Simulation summary

crystal & symmetry & case & theory & result \\
\hline
Lu$_{2}$ZnTiO$_{6}$ & R$\bar{3}$ & - & LDA & hole conductivity effective mass (directional harmonic mean) 1.004 mₑ \\
CuCl$_{3}$ & C2/m & -3.6% uniaxial strain parallel to [001] & r2SCAN+D3(BJ) & max. Γ phonon freq. (computed cell) 300.9 cm^-1; largest local magnetic moment (spin contribution) 0.778 Bohr magnetons; E(ε) − E(0) 2.245 meV per atom; axial stress under uniaxial loading (tensile positive) -0.964 GPa \\